Computed values

r2SCAN+rVV10 run on hydroxylated monoclinic HfO2(001), with 7.6 bridging OH per nm², O atom (bonded to H and C, and to Hf of the surface; donating an H bond to O) of intact adsorbed iPrOH, coverage 0.95 per nm² finished: O–H bond length = 0.99 Å, O–C bond length = 1.46 Å, adsorbate–surface O–Hf bond length = 2.34 Å, H···O distance of the donated hydrogen bond = 1.92 Å, vertical distance above the highest heavy atom of the adsorbate-free surface = 0.8 Å
RPBE//rev-vdW-DF2 run on the reaction IrCp(CO)2* → Ir(CO)2* + (Cp)* on Ir(211) precovered with 7.7 CO per nm², 1.82 nm² cell (remark: the saddle has no imaginary mode on a rigid slab) finished: transition-state energy referenced to the vapour-phase reactant = 0.81 eV
rev-vdW-DF2 run on reaction Ni(CO)4* → Ni(CO)3* + CO* on Ni-terminated δ-Ni2Si(100) (axes b < a < c) precovered with 2.9 N(CH3)2 per nm², supercell area of 1.05 nm² (remark: this method missed its lab check on clean surfaces' barriers; the layer rearranges into a higher form than its reference, and a lower one may exist; an adsorbed state may be short-lived; it may split as it lands; the saddle is mainly another motion than the bond's breaking) finished: intrinsic activation energy of the surface step, from the adsorbed reactant = 0.00 eV
DFT-LDA run on vacancy-compensated Ba-doped Pca2₁ Hf₀.₇₅Zr₀.₂₅O₂, Ba on 6.25% of cation sites and vacancies on 3.12% of O sites, fully relaxed Hf₂₃Zr₇Ba₂O₆₂ supercell, one special quasi-random structure (remark: not checked against measurements) finished: cell length a = 5.234 Å, b-axis lattice constant = 4.981 Å, unit-cell edge c = 5.061 Å
transition-state theory with Eckart tunneling on ωB97M-V//ωB97X-D3(BJ) run on bimolecular gas-phase exchange MoO₂I₂ + BCl₃ → MoO₂ClI + BCl₂I (remark: not checked against measurements; a lower saddle may exist) finished: decadic logarithm of the reaction rate constant in cm³ per molecule per second at 100 °C in the high-pressure limit = -23.6, decadic logarithm of the reaction rate constant in cm³ per molecule per second at 200 °C in the high-pressure limit = -21.8, decadic logarithm of the reaction rate constant in cm³ per molecule per second at 300 °C in the high-pressure limit = -20.5, decadic logarithm of the reaction rate constant in cm³ per molecule per second at 400 °C in the high-pressure limit = -19.6
hybrid DFT (HSE06) run on wurtzite aluminium nitride (space group P6₃mc), calcium-carbon pair (Ca_Al–C_N), charge +1, spin 1/2, about Cs symmetry, nucleus: Ca with 3 N at 2.17 to 2.23 Å and 1 C at 2.31 Å, part of the defect, 2.23 Å from the atom with the most spin (remark: this charge is never the stable one; rough, as it's sensitive to the k-mesh; the isotropic part lacks core polarization) finished: principal ⁴³Ca hyperfine coupling smallest in magnitude = -8.26 MHz, intermediate-magnitude principal value of the ⁴³Ca hyperfine tensor = -9.44 MHz, ⁴³Ca principal hyperfine constant A3 (largest in magnitude) = -29.9 MHz
r2SCAN+rVV10 run on vacancy-compensated Ba-doped Pca2₁ HfO₂, Ba on 6.25% of cation sites and vacancies on 3.12% of O sites, film constrained in plane to the (001) net of the polar phase, biaxially strained by +2%, own lowest-energy orientation, alloy modeled by one Hf₃₀Ba₂O₆₂ SQS (remark: not checked against measurements) finished: relative energy with respect to the ferroelectric Pca2_1 film = -19.5 meV per formula unit
optB88-vdW//rev-vdW-DF2 run on SiH3N(CH3)2 adsorbed on Si-terminated NbSi2(10-12) precovered with 6.5 Br per nm², 1.53 nm² cell (remark: the same calculation in rev-vdW-DF2 missed its lab check on clean surfaces; the surface itself rearranges) finished: Ead (negative = bound) = -0.55 eV
r2SCAN molecular dynamics run on hydroxylated α-Al2O3(0001), with 15.3 bridging OH per nm², then modified (added HF: 0.7 per nm²), recoil ejection of F from the surface, single trajectory, F bonded to 2 Al atoms of the slab and 3.22 Å lower than the highest atom, given 9.583 eV of kinetic energy along the outward normal, 1.37 nm² supercell, T = 0 K finished: normal component of the F kinetic energy after 46.32 fs = 3.91 eV, normal component of the F kinetic energy after 53.54 fs = 3.66 eV
harmonic transition-state theory on RPBE//rev-vdW-DF2 run on the reaction Si2H6* → 2 SiH3* on Mo(321) precovered with 3.6 N(CH3)2 per nm², 1.11 nm² cell (remark: the layer rearranges into a higher form than its reference, and a lower one may exist; getting through the layer probably has a higher barrier; only an estimate, as no saddle converged) finished: log10(reaction probability per collision from the gas) at 300 °C, site blocking by the layer ignored = -20.8
r2SCAN+rVV10 run on perovskite BaTiO₃ with 1 Mg and 1 W both substituting for Ti per 8 formula units, lowest-energy configuration found, zero stress, space group Cm, pseudocubic axes with a ≤ b ≤ c (remark: not checked against measurements) finished: a-axis length = 4.008 Å, b-axis length = 4.008 Å, cell parameter along the c axis = 4.039 Å, cell volume divided by the number of formula units = 64.88 Å^3, average bond angle at anions shared by neighboring octahedra = 174.2 °, max. cell-angle deviation from 90° = 0.1 °
DFT (r2SCAN) run on a-In-Ga-O (cation ratio In:Ga = 1:5), O atom (bonded to 1 In and 2 Ga; 3.02 Å from the defect) at an O vacancy holding one H (charge -1; as H on metal; the missing O was bonded to 1 In and 2 Ga; nearest metals Ga at 1.3 Å, Ga at 2.0 Å, In at 2.2 Å, Ga at 3.5 Å and Ga at 3.6 Å) (remark: not checked against measurements; a learned potential made the glass; metals trap two of the electrons, and in HSE06 such forms are almost never as stable as charge +1; without the cell's charged background, about 0.2 eV higher per unit of positive charge; with the core hole its sign may differ) finished: O 1s binding energy shift in the initial-state approximation, relative to the O mean in the pristine film = -0.64 eV, change in the atom's initial-state O 1s binding energy on introducing the defect = -0.19 eV
ωB97M-V//ωB97X-D3(BJ) run on gaseous MoO2Cl2(OH2), name: aquadichlorodioxomolybdenum (remark: not checked against measurements; unsure, as CCSD(T) disagrees) finished: VDE of the anionic complex of weakly interacting fragments = 3.67 eV
HSE06 on r2SCAN geometries run on amorphous 2:3:1 indium-gallium-zinc oxide, O atom (bonded to 2 In and 2 Zn at 1.97 to 2.21 Å), undefected host, quenched structure no. 6 (remark: such values missed their lab check; a learned potential made the glass) finished: ¹⁷O quadrupole coupling C_Q (eQV_zz/h) = -2.32 MHz
DFT (r2SCAN) run on amorphous In-Ga oxide (In:Ga = 1:1), O atom (bonded to 3 In and 1 Ga; 2.06 Å from the defect) at an O vacancy holding one H (charge -1; as H on metal; the missing O was bonded to 2 In and 2 Ga; nearest metals Ga at 1.9 Å, In at 2.1 Å, In at 2.2 Å, Ga at 2.3 Å and Ga at 3.6 Å) (remark: not checked against measurements; a learned potential made the glass; metals trap two of the electrons, and in HSE06 such forms are almost never as stable as charge +1; without the cell's charged background, about 0.2 eV higher per unit of positive charge; with the core hole its sign may differ) finished: O 1s binding energy shift in the initial-state approximation, relative to the O mean in the pristine film = 0.38 eV, change in the atom's initial-state O 1s binding energy on introducing the defect = 0.92 eV
r2SCAN+rVV10 on r2SCAN geometries run on an extra Y atom in hydrogenated amorphous silicon carbide (SiC:H) with 42% H, charge +3, Fermi level at mid-gap, mean over cells' lowest sites (remark: not checked against measurements; the glass is a bond-switching model; the glass settled further in some cells) finished: incorporation energy with respect to bulk Y = 3.85 eV, solution energy relative to an isolated Y atom = -0.48 eV